Simulation summary

Formula & Space group & System & measured & Method & Remark & Electron effective mass [m_e] \\
\hline
rock salt rubidium fluoride & Fm$\bar{3}$m, No. 225 & -2% biaxial strain in the (110) plane & - & PBEsol & - & 0.47 \\
orthorhombic Cs$_2$PbZnBr$_6$ & Pmm2, No. 25 & - & - & BLYP+D3 & - & 0.37 \\
cubic antimony sesquioxide & Fd$\bar{3}$m, No. 227 & +1% biaxial strain in the (001) plane & - & rev-vdW-DF2 & - & 0.57 \\
orthorhombic MgGaScO$_4$ & Imma, No. 74 & on the lattice of MgGaAlO4 & - & LDA & - & 0.41 \\
orthorhombic SnGeSi$_2$O$_8$ & Pmmm, No. 47 & - & - & PBEsol & - & 0.30 \\
cotunnite-type calcium dihydride & Pnma, No. 62 & - & - & GLLB-SC & - & 0.73 \\
monoclinic WMoS$_2$Se$_2$ & Pm, No. 6 & -0.5% biaxial strain in the (001) plane & - & r2SCAN & doubtful & 0.55 \\
WMoSe$_4$ & - & 2D sheet, -2% biaxial strain in its plane & - & PW91 & - & 0.66 \\
monoclinic MgCd$_3$Zn$_4$O$_8$ & Pm, No. 6 & +2.25% uniaxial strain along [001], other dimensions held & - & PBEsol & doubtful: the gap is so narrow that the bands may be inverted & 0.09 \\
HgPbSe2 & P3m1 & - & - & PBE & - & 0.13 \\
cubic Ag$_2$VNbO$_6$ & Fm$\bar{3}$m, No. 225 & - & - & LDA & - & 0.25 \\
monoclinic cadmium pyroantimonate & C2/m, No. 12 & - & - & r2SCAN & - & 0.28 \\
cubic BaZnFeH$_6$ & F$\bar{4}$3m, No. 216 & - & - & LDA & doubtful & 1.10 \\
trigonal PbZnSe$_2$ & P3m1, No. 156 & - & - & rev-vdW-DF2 & doubtful & 0.41 \\
monoclinic YInGa$_2$N$_4$ & P2/m, No. 10 & - & - & PBEsol & doubtful: the gap is so narrow that the bands may be inverted & 0.27 \\
rhombohedral InGaO$_3$ & R3c, No. 161 & - & - & r2SCAN & - & 0.21 \\
trigonal GaBN$_2$ & P3m1, No. 156 & - & - & SCAN & - & 0.36 \\
tetragonal Hf$_2$SnSiO$_8$ & I$\bar{4}$m2, No. 119 & - & - & PBE & - & 0.60 \\
MgCd2ZnSe4 & I-4 & +1.2% biaxial strain in the (001) plane & - & WC & - & 0.10 \\
Ba2SrTi3O9 & Cmmm & +3% biaxial strain in the (001) plane & - & PBE & - & 0.62 \\
4H-carborundum & - & -0.8% biaxial strain in the (11-20) plane & unstrained SiC (4H, P63mc): electron mass 0.4 m_e (per valley with 3 valleys, used for Richardson constant on (0001)) & PBE+rVV10L & doubtful: the result may have an error that comes from the set-up or the analysis & 0.35 \\
In3Al3PAs5 & Cm & -1.5% uniaxial strain along [001] & - & LDA & - & 0.05 \\
WMoS$_4$ & - & 2D sheet & - & GFN1-xTB (tight binding) & - & 0.49 \\
MgGeO2 & C2/m & - & - & LDA & doubtful: it relaxed to a cell whose proportions differ from the given one's by over 8% & 0.63 \\